Calculated properties

reaction HI* → H* + I* on Rh(111) precovered with 1.9 acac per nm², 1.57 nm² cell, acac: acetylacetonate; rev-vdW-DF2 (remark: the saddle is mainly another motion than the bond's breaking); breaking I-H bond distance at the TS: 1.67 Å; imaginary frequency of the transition state (magnitude, rigid slab): 255 1/cm; net Bader charge on the adsorbate in the activated complex: 0.15 e; ZPE correction to the forward barrier: -0.02 eV
decomposition of adsorbed HI to H and I adatoms on Si-terminated tetragonal-phase WSi₂(112) already carrying 4.8 Cl adatoms per square nanometer, 1.24 nm² surface supercell; rev-vdW-DF2; breaking I-H bond distance at the TS: 1.87 Å; imaginary frequency of the transition state (magnitude, rigid slab): 549 1/cm; net Bader charge on the adsorbate in the activated complex: -0.14 e; ZPE correction to the forward barrier: -0.08 eV